First-principles data

At the HSE06 level, a neutral La monovacancy in La2Ni4AgP3 (space group P-4m2) (supercell size: 30 atoms, reference: pure elements) (remark: doubtful: it includes the strain energy of another functional's geometry) shows a formation enthalpy of 4.6 eV. According to PBEsol, Ag substituting for Si in dizirconium silicide (space group I4/mcm) (on 1 of 8 sublattice sites) has an electronic density of states near the Fermi level (within about 0.4 eV) of 0.728 states/eV per atom.